Calculated properties

| formula | symmetry | system | functional | remark | near-Fermi-level density of states (DOS, window half-width ≈ 0.4 eV) [states/eV per atom] |
|---|---|---|---|---|---|
| CdI2-type nickel ditelluride | - | - | LDA (VWN) | - | 0.521 |
| Au5Sn | R32 | Zn substituting for Sn, 1 in 4 | LDA | doubtful | 0.316 |
| BaMo₆S₈ | R3̄ | bismuth dopant on a molybdenum site, x_Bi = 16.7% | MS2 | - | 0.359 |
| antimony | C2/m | germanium on a lattice site, doped with 12.5% germanium and biaxially strained by +0.75% in the (112̄0) plane | r²SCAN | doubtful | 0.312 |